Calculated properties

Q: What does DFT-HSE06 give for Ge at the Zr position neighboring Ge at the Zr position in monoclinic zirconium(IV) oxide (charge +1, spin 1/2, about Ci symmetry, nucleus: O with 1 Ge at 1.85 Å and 2 Zr at 2.26 to 2.73 Å, with the most spin, mean of 2 alike)?
A: The p-orbital spin population in the atom's PAW sphere is 0.416 electrons.

Q: What does DFT-HSE06 give for Mg on Hf's site next to Ta on Hf's site in HfO2 (Pca21) (charge 0, spin 1/2, about C1 symmetry, nucleus: O with 2 Hf at 1.99 to 2.08 Å and 1 Mg at 2.14 Å, 2.66 Å from the atom with the most spin) (remark: this charge is never the stable one; the electron may be partly the host's own)?
A: The p-orbital spin population in the atom's PAW sphere is 0.032 electrons.

Task: estimate the DFT-HSE06 result for Mn at the Hf position in zircon-type hafnium(IV) silicate (charge 0, spin 3/2, about C2v symmetry, nucleus: O with 1 Si at 1.64 Å, 1 Mn at 2.10 Å and 1 Hf at 2.27 Å, 2.1 Å from the atom with the most spin, mean of 2 alike).
Answer: p-orbital spin population in the atom's PAW sphere -0.009 electrons

Task: estimate the DFT-HSE06 result for O at the N position neighboring O at the N position in wurtzite aluminium nitride (P6₃mc) (charge +1, spin 1/2, about Cs symmetry, nucleus: O with 4 Al at 1.87 to 2.00 Å, part of the defect, 2.0 Å from the atom with the most spin, mean of 2 alike) (remark: this charge is never the stable one).
Answer: p-orbital spin population in the atom's PAW sphere 0.043 electrons